Computed values

When InAl₂N₃ (P3m1) (uniaxial strain ∥ [0001]: +2%) is calculated with DFT (r2SCAN), the average Poisson strain is -0.378 %.

When 1T-VSe₂ (uniaxial strain ∥ [0001]: -1%) is calculated with r2SCAN+D3(BJ), the average Poisson strain is 0.140 %.

When CsLiI₂ (P4/nmm) (uniaxial strain ∥ [001]: -1.5%) is calculated with DFT (r2SCAN), the average Poisson strain is 0.150 %.

When zircon-type HfSiO₄ (uniaxial strain ∥ [001]: +1%) is calculated with hybrid DFT (HSE06), the average Poisson strain is -0.305 %.

We ran DFT (r2SCAN) on Si₅CGe₄ (R3m) (uniaxial strain ∥ [0001]: -2%) and found that its average Poisson strain is 0.372 %.

When Sc₈Zr₂ZnHg (I4/mmm) (uniaxial strain ∥ [110]: -1%) is calculated with DFT (r2SCAN), the average Poisson strain is 0.285 %.

When TiSi₃C₄ (P3m1) (uniaxial strain ∥ [0001]: +2.4%) is calculated with DFT (r2SCAN), the average Poisson strain is -0.312 %.

When tetragonal LaVO₄ (uniaxial strain ∥ [001]: +1%) is calculated with DFT (PBEsol), the average Poisson strain is -0.318 %.

When K3ScCl6 (R-3) (+1.6% uniaxial strain along [0001]) is calculated with hybrid DFT (HSE06), the average Poisson strain is -0.375 %.

We ran hybrid DFT (HSE06) on InGa2Al2As5 (I-4m2) (+3% uniaxial strain along [110]) and found that its average Poisson strain is -0.907 %.

We ran DFT (r2SCAN) on Mg₃CdTeS₃ (R3m) (uniaxial strain ∥ [112̄0]: -1%) and found that its average Poisson strain is 0.339 %.

When Sc₂Co₃Ga (R3̄m) (uniaxial strain ∥ [11̄00]: -0.5%) is calculated with DFT (r2SCAN), the average Poisson strain is 0.146 %.